{"compound": "tetragonal cadmium(II) iodide", "space_group": "P4₂/nmc", "method": "rVV10", "bulk modulus [GPa]": 17, "observed": "CdI2 (phase not stated): bulk modulus 17.4 GPa"}
{"compound": "monoclinic ordered Sn₀.₁₂₅Ge₀.₈₇₅S", "space_group": "Cm", "method": "rVV10", "theoretical smallest direct gap [eV]": 1.340}
{"compound": "rhombohedral ordered Sc₀.₇₅Ga₀.₂₅N", "space_group": "R3̄m", "method": "r2SCAN", "theoretical band gap [eV]": 0.89}
{"compound": "rocksalt tin monophosphide", "system": "+4.5% uniaxial deformation along [001]", "method": "PBE", "volume [Å³/atom]": 22.4}
{"compound": "monoclinic In₃BP₂As₂", "space_group": "Cm", "method": "r2SCAN", "remark": "doubtful: the gap is so narrow that the bands may be crossed or inverted", "theoretical smallest direct gap [eV]": 0.039}
{"compound": "orthorhombic HfWRu₂", "space_group": "Pmmm", "method": "PBEsol", "volume [Å³/atom]": 15.6}
{"compound": "TaMoS4", "space_group": "Pm", "system": "-2.4% biaxial strain in the (001) plane", "method": "PBE+D3(BJ)", "density of states within about 0.2 eV of the Fermi level [states/eV per atom]": 0.476, "energy relative to the unstrained cell [meV/atom]": 18.31, "mean in-plane stress, positive in tension [GPa]": -6.847}
{"compound": "NaCl-type barium monoxide", "method": "PET-OMAD-S (machine-learned potential)", "bulk modulus [GPa]": 73, "observed": "bulk modulus 68.5 GPa"}
{"compound": "orthorhombic AlInPSb", "space_group": "Pmm2", "method": "PBE", "remark": "doubtful: the gap is so narrow that the bands may be crossed or inverted", "theoretical band gap [eV]": 0.14}
{"compound": "cubic K2SnBr6", "space_group": "Fm-3m", "system": "+0.8% biaxial strain in the (001) plane", "method": "PBEsol", "volume [Å³/atom]": 32.6}
{"compound": "SnGe", "space_group": "F-43m", "method": "PBEsol", "volume [Å³/atom]": 28.6}
{"compound": "CaTiO3", "space_group": "Imma", "method": "r2SCAN", "remark": "doubtful", "mean electron mass [m_e]": 0.78}
{"compound": "CsLiH4SO5", "space_group": "Cm", "system": "-1.5% biaxial strain in the (001) plane", "method": "PBE", "longest distance from Li to its first shell of neighbours [Å]": 1.982, "strain normal to the (001) plane [%]": 1.402}
{"compound": "anatase titania", "system": "(001) plane strained biaxially by +1.5%, remaining dimensions unchanged", "method": "GFN1-xTB (tight binding)", "energy relative to the unstrained cell [meV/atom]": 4.936, "mean in-plane stress, positive in tension [GPa]": 4.938}
{"compound": "orthorhombic SbTaN₂O", "space_group": "Fmmm", "method": "LDA", "hole mass (harmonic mean over directions) [m_e]": 0.131}
{"compound": "trigonal GaAl₂", "space_group": "P3̄m1", "method": "PBE", "volume [Å³/atom]": 17.1}
{"compound": "monoclinic TiTaNi₂Si₄", "space_group": "P2/m", "method": "PBEsol", "remark": "doubtful: it includes the strain energy of another functional's geometry", "energy of formation [eV/atom]": -0.49}
{"compound": "tetragonal PZT 50/50", "space_group": "P4mm", "method": "PBEsol", "energy of formation [eV/atom]": -2.48}
{"compound": "tetragonal CsSnI₂Br", "space_group": "P4/mmm", "system": "(001) biaxial strain, ε = +2.4%", "method": "r2SCAN", "mean in-plane stress, positive in tension [GPa]": 0.959}
{"compound": "orthorhombic Ti₃Co₂Ni₂Si₅", "space_group": "Pmm2", "system": "(001) biaxial strain, ε = +2%", "method": "PBE", "density of states within about 0.4 eV of the Fermi level [states/eV per atom]": 0.442, "energy relative to the unstrained cell [meV/atom]": 8.764, "mean in-plane stress, positive in tension [GPa]": 4.772}
{"compound": "cubic caesium germanium chloride", "method": "PBE", "hole mass (harmonic mean over directions) [m_e]": 0.066}
{"compound": "cubic SrZn₂", "space_group": "Fd3̄m", "method": "RPBE", "theoretical band gap [eV]": 0.00}
{"compound": "tetragonal Ba₂HfRuO₆", "space_group": "P4/mmm", "system": "(001) biaxial strain, ε = +1.6%", "method": "LAK", "remark": "not the ground state", "density of states within about 0.2 eV of the Fermi level [states/eV per atom]": 0.248, "spin polarisation near the Fermi level [%]": -74.52, "largest spin moment on one atom [μB]": 1.601}
{"compound": "monoclinic indium monotelluride", "space_group": "C2/m", "method": "LDA", "lowest optical phonon at the zone centre (negative if imaginary) [cm⁻¹]": 48.07}